First-principles data

rev-vdW-DF2//r2SCAN+rVV10 predicts that bis(ethylcyclopentadienyl)ruthenium adsorbed on a full inhibitor layer of thiophene (bound by thiophene → C4H4S*; 2.5 per nm²) on clean Ru(0001) (slab cell with a surface area of 1.57 nm²) (remark: not checked against measurements) has an adsorption energy for molecular (undissociated) adsorption, negative if favourable of -0.88 eV.
optB88-vdW//r2SCAN+rVV10 gives butanoic acid adsorbed on amorphous SiO2 with 4.1 OH per nm² (1.45 nm² cell) (remark: not checked against measurements; one patch of a glass that a learned potential made; the slab has a lower form) an adsorption energy for molecular (undissociated) adsorption, negative if favourable of -1.48 eV.
rev-vdW-DF2//r2SCAN+rVV10 predicts that (cyclopentadienyl)tris(dimethylamido)hafnium adsorbed on a full inhibitor layer of hexafluoroacetylacetone (enol) (bound by Hhfac → C5HO2F6* + ½ H2; 2.7 per nm²), less one molecule per cell, on clean Cu(111) (slab cell with a surface area of 1.48 nm²) (remark: not checked against measurements; the inhibitors move aside, over an unknown barrier) has an adsorption energy for molecular (undissociated) adsorption, negative if favourable of -0.91 eV.
rev-vdW-DF2//r2SCAN+rVV10 gives phenol adsorbed on clean TiN(100) (slab cell with a surface area of 1.16 nm²) (remark: not checked against measurements) an adsorption energy for molecular (undissociated) adsorption, negative if favourable of -0.92 eV.
rev-vdW-DF2//r2SCAN+rVV10 gives MoCl5 adsorbed on a full inhibitor layer of trimethylamine (bound by NMe3 → C3H8N* + ½ H2; 3.4 per nm²) on clean W(110) (slab cell with a surface area of 1.48 nm²) (remark: not checked against measurements) an adsorption energy for molecular (undissociated) adsorption, negative if favourable of -3.42 eV.
r2SCAN+rVV10 gives triisobutylaluminium adsorbed on clean Mo(110) (slab cell with a surface area of 1.54 nm²) an adsorption energy for molecular (undissociated) adsorption, negative if favourable of -3.04 eV.
ωB97M-V//r2SCAN+rVV10 gives Mo(C6H6)2 adsorbed on OH/NH-covered β-Si3N4(0001), with 6.0 OH nm⁻² and 6.0 NH nm⁻² (slab cell with a surface area of 1.50 nm²) (remark: not checked against measurements; a structure isn't fully relaxed; the slab has a lower form) an adsorption energy for molecular (undissociated) adsorption, negative if favourable of -0.80 eV.
optB88-vdW//r2SCAN+rVV10 gives tetrakis(dimethylamido)hafnium adsorbed on a full inhibitor layer of aniline (bound by aniline + OH* → C6H6N* + H2O; 2.7 per nm²) on amorphous TiO2 with 4.1 OH/nm² (slab cell with a surface area of 1.46 nm²) (remark: not checked against measurements; one patch of a glass that a learned potential made) an adsorption energy for molecular (undissociated) adsorption, negative if favourable of -2.49 eV.
rev-vdW-DF2//r2SCAN+rVV10 gives H2 adsorbed on a full inhibitor layer of ethanol (bound by EtOH + OH* → C2H5O* + H2O; 5.9 per nm²) on amorphous HfO2 with 6.7 OH/nm² (slab cell with a surface area of 1.19 nm²) (remark: r2SCAN+rVV10 missed its lab check on layers' densities and losses; one patch of a glass that a learned potential made; the reference surface relaxed to a lower form) an adsorption energy for molecular (undissociated) adsorption, negative if favourable of -0.10 eV.
ωB97M-V//r2SCAN+rVV10 gives butyltrihydroxysilane adsorbed on amorphous Al2O3 with 7.2 OH/nm² (slab cell with a surface area of 1.11 nm²) (remark: not checked against measurements; one patch of a glass that a learned potential made; the slab has a lower form) an adsorption energy for molecular (undissociated) adsorption, negative if favourable of -2.02 eV.
r2SCAN+rVV10 predicts that bis(ethylcyclopentadienyl)ruthenium adsorbed on amorphous InGaZnO4 with 6.9 OH per nm² (1.16 nm² cell) (remark: not checked against measurements; crowded by its periodic images; one patch of a glass that a learned potential made; the slab has a lower form) has an adsorption energy for molecular (undissociated) adsorption, negative if favourable of -1.30 eV.